crystal	symmetry	system	functional	remark	result
single Ru adatom on a free-standing pristine 1H-WSe<sub>2</sub> monolayer	-	adsorbed state, relaxed	r²SCAN+rVV10	-	electrons lost by Ru according to Bader charge analysis 0.20 e; Hirshfeld-partitioned spin magnetization on Ru 1.45 μ_B; net spin magnetization 2 μ_B; minimum Ru–Se separation 2.37 Å; minimum Ru–W separation 2.76 Å
NbN	P-6m2, no. 187	ruthenium interstitial (Ru<sub>i</sub>)	r2SCAN meta-GGA	-	QTAIM atomic charge q(Ru) -0.42 e; local magnetic moment on Ru 0.0 μ_B; trace of the relaxation volume tensor 22.8 Å3; nearest Ru–N separation 1.91 Å; nearest Ru–Nb separation 2.29 Å
pristine ruthenium (0001) substrate	-	surface Ru atom (bonded to 9 Ru, and to Si of the adsorbate; level with the adsorbate-free surface's top heavy atom; one of 3 alike) beside intact adsorbed SiF2, surface concentration Γ = 0.99 nm⁻²	r²SCAN on r²SCAN+rVV10 geometries	-	initial-state Bader charge of Ru (no core hole) -0.29 e; Ru Bader charge (core-hole state, incl. hole charge) -0.56 e; highest minus lowest initial-state Ru 3d5/2 core-level shift (CLS) among like atoms 0.18 eV
clean (001)-oriented C54 TiSi<sub>2</sub> surface	-	Ru atom (bonded to 4 O, and to Si of the surface) of intact adsorbed RuO4, surface concentration Γ = 0.64 nm⁻²	r²SCAN on r²SCAN+rVV10 geometries	the thin slab distorts; the surface is metastable, as it has a lower form; partly dissociated, with a bond stretched by over 18%; at best metastable, as a reacted form is lower; a bond of the surface opens	initial-state Bader charge of Ru (no core hole) 0.56 e; Ru Bader charge (core-hole state, incl. hole charge) 0.35 e; Bader electron gain ΔN of the adsorbate in response to core ionization (overestimates the transferred charge) 1.00
bare RuAl(110)	-	surface Ru atom (bonded to 6 Al and 4 Ru, and to Si of the adsorbate; level with the adsorbate-free surface's top heavy atom) beside reacted SiF4 (split into F3Si (on Ru) and F (on Al and Ru)), coverage 1.00 per nm²	r²SCAN on r²SCAN+rVV10 geometries	other products may be lower	initial-state Bader charge of Ru (no core hole) -2.04 e; Ru Bader charge (core-hole state, incl. hole charge) -1.94 e
Rh	Fm-3m, no. 225	Ru substituting for Rh at the (111) coherent twin boundary	r2SCAN meta-GGA	-	Bader charge of Ru at the site nearest the fault plane 0.23 e; d<sub>NN</sub>(Ru), site closest to fault plane 2.671 Å; Bader charge on Ru in the bulk-like region far from the fault 0.24 e; nearest-neighbor distance of Ru far from the fault 2.674 Å; ΔV<sub>rel</sub> at a site remote from the fault plane -0.3 Å3
one Ru atom on free-standing monolayer 1H-MoS2 with a 21.8° tilt boundary of pentagons and heptagons, with S-S bonds	-	where it lands	r²SCAN+rVV10	-	electrons lost by Ru according to Bader charge analysis 0.31 e; minimum Ru–S separation 2.25 Å; minimum Ru–Mo separation 2.64 Å
single interstitial Ru atom in a-Cu<sub>50</sub>Ta<sub>50</sub>	-	relaxation started from the biggest holes in the network, averaged over sites	r2SCAN meta-GGA	a learned potential made the glass	Q<sub>B</sub>(Ru), relaxed site -0.94 e; Bader volume of Ru at its equilibrium site 17.7 Å3; magnetic moment of Ru at its equilibrium site 0.0 μ_B; nearest-neighbor distance of Ru in the relaxed structure 2.42 Å
a-Si<sub>3</sub>N<sub>4</sub> surface at coverages of 4.3 nm⁻² for NH<sub>2</sub> and 4.3 nm⁻² for NH	-	Ru atom (bonded to 4 O, and to N of the surface) of intact adsorbed RuO4, surface concentration Γ = 0.86 nm⁻²	r²SCAN on r²SCAN+rVV10 geometries	one small patch, and a learned potential made the glass; the surface is metastable, as it has a lower form; a bond of the surface opens; less sure, as electrons probably drifted into a level that the hole pulls down	Ru Bader charge (core-hole state, incl. hole charge) 1.40 e; local spin moment of Ru in the presence of the core hole 0.00 μ_B; Bader electron gain ΔN of the adsorbate in response to core ionization (overestimates the transferred charge) 0.74
Nb4N3	I4/mmm	Ru on Nb's site, the lowest of the inequivalent sites	r2SCAN meta-GGA	-	QTAIM atomic charge q(Ru) 0.24 e; local magnetic moment on Ru 0.0 μ_B; trace of the relaxation volume tensor -2.8 Å3; nearest Ru–N separation 2.12 Å
CoSi<sub>2</sub>	Fm-3m, no. 225	ruthenium interstitial (Ru<sub>i</sub>)	r2SCAN meta-GGA	-	QTAIM atomic charge q(Ru) -0.80 e; local magnetic moment on Ru 0.0 μ_B; trace of the relaxation volume tensor 8.7 Å3; nearest Ru–Si separation 2.44 Å; nearest Ru–Co separation 2.63 Å
interstitial Ru solute atom in organically modified silicate glass (SiCOH) with two methyl groups to every three Si	-	for q = 0, averaged over cells with only the lowest-energy site of each counted	r2SCAN meta-GGA	the glass is a bond-switching model	electrons lost by Ru according to Bader charge analysis 0.23 e; net spin magnetization 0 μ_B
single interstitial Ru atom in a-Ta<sub>50</sub>Si<sub>20</sub>N<sub>30</sub>	-	relaxation started from the biggest holes in the network, averaged over sites	r2SCAN meta-GGA	a learned potential made the glass	Q<sub>B</sub>(Ru), relaxed site -0.92 e; Bader volume of Ru at its equilibrium site 18.6 Å3; magnetic moment of Ru at its equilibrium site 0.0 μ_B; nearest-neighbor distance of Ru in the relaxed structure 2.24 Å
one Ru atom on a free-standing 1H-WS<sub>2</sub> sheet with a WS3 vacancy complex cut from the top side, three S neighbours of the missing W being absent	-	relaxed adsorption geometry, approach from above	r²SCAN+rVV10	-	electrons lost by Ru according to Bader charge analysis 0.16 e; Hirshfeld-partitioned spin magnetization on Ru 0.43 μ_B; net spin magnetization 2 μ_B; minimum Ru–S separation 2.29 Å; minimum Ru–W separation 2.84 Å
single Ru atom on freestanding 1T-PtSe<sub>2</sub> monolayer with one Se vacancy in the top Se layer	-	relaxed adsorption geometry, approach from above	r²SCAN+rVV10	-	electrons lost by Ru according to Bader charge analysis 0.48 e; Hirshfeld-partitioned spin magnetization on Ru 1.99 μ_B; net spin magnetization 2 μ_B; minimum Ru–Pt separation 2.51 Å
an extra Ru atom in amorphous Ga2O3	-	charge +1, mean over cells' lowest sites	r2SCAN meta-GGA	a learned potential made the glass; an electronic state is unsure	electrons lost by Ru according to Bader charge analysis 1.04 e; net spin magnetization 2 μ_B